{"formula": "polar Pca2₁ phase of Hf0.5Zr0.5O2 doped with C on 1.56% of anion sites and compensated by vacancies on 1.56% of O sites", "case": "zero stress, single Hf16Zr16CO62 SQS, single domain, axis 1 ∥ long axis, axis 3 ∥ P (fluorite reference)", "xc": "PBEsol", "remark": "not checked against measurements", "stiffness tensor element c44 [GPa]": 78, "stiffness tensor element c55 [GPa]": 77, "stiffness tensor element c66 [GPa]": 110}
{"formula": "polar orthorhombic (Pca21) ZrO2 with N on 1.56% of the anion sites and H on 1.56% of the anion sites", "case": "stress-free Zr32O62NH cell, monodomain, 1 = long axis, 3 = polarization direction with fluorite as the nonpolar reference", "xc": "r²SCAN", "remark": "not checked against measurements", "stiffness tensor element c44 [GPa]": 84, "stiffness tensor element c55 [GPa]": 83, "stiffness tensor element c66 [GPa]": 118}
{"formula": "polar orthorhombic (Pca21) HfO2 with Y on 12.5% of the cation sites and compensating vacancies on 3.12% of the O sites", "case": "(001) film at -2% biaxial strain, one quasi-random Hf28Y4O62 cell, single domain, axis 1 the long one and 3 along the polarization as counted from fluorite", "xc": "r2SCAN+rVV10", "remark": "not checked against measurements", "stiffness tensor element c44 [GPa]": 81, "stiffness tensor element c55 [GPa]": 76, "stiffness tensor element c66 [GPa]": 117}
{"formula": "polar orthorhombic (Pca21) Hf0.5Zr0.5O2 with Y on 3.12% of the cation sites and F on 1.56% of the anion sites", "case": "stress-free, one quasi-random Zr16Hf15YO63F cell, single domain, axis 1 the long one and 3 along the polarization as counted from fluorite", "xc": "PBEsol", "remark": "not checked against measurements", "stiffness tensor element c44 [GPa]": 85, "stiffness tensor element c55 [GPa]": 86, "stiffness tensor element c66 [GPa]": 123}
{"formula": "ZrO2:Sc (Pca2₁, 12.5% cation-site substitution, 3.12% of O sites vacant for charge balance)", "case": "biaxially strained (+2%) (001) film, one Zr28Sc4O62 special quasi-random supercell, monodomain state, direction 1 the long axis and direction 3 the polar axis, with P measured from fluorite", "xc": "PBEsol", "remark": "not checked against measurements", "stiffness tensor element c44 [GPa]": 63, "stiffness tensor element c55 [GPa]": 37, "stiffness tensor element c66 [GPa]": 68}
{"formula": "polar orthorhombic (Pca21) Hf0.75Zr0.25O2 with Ti on 6.25% of the cation sites", "case": "zero stress, single Hf23Zr7Ti2O64 SQS, single domain, axis 1 ∥ long axis, axis 3 ∥ P (fluorite reference)", "xc": "r²SCAN", "remark": "not checked against measurements", "stiffness tensor element c44 [GPa]": 90, "stiffness tensor element c55 [GPa]": 79, "stiffness tensor element c66 [GPa]": 126}